Calculated properties

| crystal | space group | theory | result |
|---|---|---|---|
| rhombohedral KFeC₆O₃N₃ | R3̄, rhombohedral | r2SCAN+rVV10 | field gradient Vzz (O) -2.15 ×10²¹ V/m²; field gradient's asymmetry (O) 0.21; quadrupole coupling size (O) 1.33 MHz; highest NQR line (O) 0.395 MHz; field gradient Vzz (N) -7.43 ×10²¹ V/m²; field gradient's asymmetry (N) 0.03 |
| rhombohedral MoVSc₂O₆ | R3, rhombohedral | r2SCAN+U | field gradient Vzz (V) 8.10 ×10²¹ V/m²; field gradient's asymmetry (V) 0.00; quadrupole coupling size (V) 10.2 MHz; highest NQR line (V) 2.18 MHz; field gradient Vzz (Mo) 0.38 ×10²¹ V/m²; field gradient's asymmetry (Mo) 0.00 |
| rhombohedral Ni₁₂ScB₆ | R3̄m, rhombohedral | r2SCAN meta-GGA | field gradient Vzz (Sc) -2.39 ×10²¹ V/m²; field gradient's asymmetry (Sc) 0.00; quadrupole coupling size (Sc) 12.7 MHz; highest NQR line (Sc) 2.72 MHz; field gradient Vzz (B) 0.62 ×10²¹ V/m²; field gradient's asymmetry (B) 0.51 |
| tetragonal Al₂CuPtLa | P4/nmm, tetragonal | r2SCAN meta-GGA | field gradient Vzz (La) 9.46 ×10²¹ V/m²; field gradient's asymmetry (La) 0.00; quadrupole coupling size (La) 47.1 MHz; highest NQR line (La) 10.1 MHz; field gradient Vzz (Cu) 1.21 ×10²¹ V/m²; field gradient's asymmetry (Cu) 0.00 |
| orthorhombic ordered CaGa₁.₅Al₂.₅ | Ibam, orthorhombic | r2SCAN meta-GGA | field gradient Vzz (Ca) 0.76 ×10²¹ V/m²; field gradient's asymmetry (Ca) 0.03; quadrupole coupling size (Ca) 0.746 MHz; highest NQR line (Ca) 0.160 MHz |
| rhombohedral UCe₃N₆ | R3̄, rhombohedral | r2SCAN meta-GGA | field gradient Vzz (Ce) -18.0 ×10²¹ V/m²; field gradient's asymmetry (Ce) 0.06 |
| tetragonal In₈Rh₄Ca | I4/mmm, tetragonal | r2SCAN meta-GGA | field gradient Vzz (Ca) 1.90 ×10²¹ V/m²; field gradient's asymmetry (Ca) 0.00; quadrupole coupling size (Ca) 1.87 MHz; highest NQR line (Ca) 0.401 MHz; field gradient Vzz (Rh) -2.32 ×10²¹ V/m²; field gradient's asymmetry (Rh) 0.12 |
| tetragonal Bi₂Pt₇YP₂ | I4/mmm, tetragonal | r2SCAN meta-GGA | field gradient Vzz (Y) -1.46 ×10²¹ V/m²; field gradient's asymmetry (Y) 0.00; field gradient Vzz (Bi) -27.8 ×10²¹ V/m²; field gradient's asymmetry (Bi) 0.00; quadrupole coupling size (Bi) 284 MHz; highest NQR line (Bi) 47.3 MHz |
| tetragonal Co₃Ti₂Y | P4/mmm, tetragonal | r2SCAN meta-GGA | field gradient Vzz (Y) -10.3 ×10²¹ V/m²; field gradient's asymmetry (Y) 0.00; field gradient Vzz (Ti) 1.18 ×10²¹ V/m²; field gradient's asymmetry (Ti) 0.00; quadrupole coupling size (Ti) 7.03 MHz; highest NQR line (Ti) 1.51 MHz |
| monoclinic Sc₆Ge₂SiTe₃ | C2/m, monoclinic | r2SCAN meta-GGA | field gradient Vzz (Si) -0.11 ×10²¹ V/m²; field gradient's asymmetry (Si) 0.97 |
| NaMgGa(SO4)3 | R3c | r2SCAN meta-GGA | field gradient Vzz (Na) -0.99 ×10²¹ V/m²; field gradient's asymmetry (Na) 0.00; quadrupole coupling size (Na) 2.49 MHz; highest NQR line (Na) 1.24 MHz; field gradient Vzz (Mg) 0.191 ×10²¹ V/m²; field gradient's asymmetry (Mg) 0.00 |
| V3Mo3Ru | P21/m | r2SCAN meta-GGA | field gradient Vzz (Ru) -0.88 ×10²¹ V/m²; field gradient's asymmetry (Ru) 0.17; quadrupole coupling size (Ru) 9.76 MHz; highest NQR line (Ru) 2.91 MHz |